DFT results

isolated neutral Tc–Os diatomic system, lowest potential curve found, separated-atom asymptote set to zero; scalar-relativistic ωB97M-V (remark: not checked against measurements; lacks spin-orbit coupling, which matters here); energy relative to the separated atoms at R = 1.8 Å -0.617 eV; energy relative to the separated atoms at R = 2 Å -1.685 eV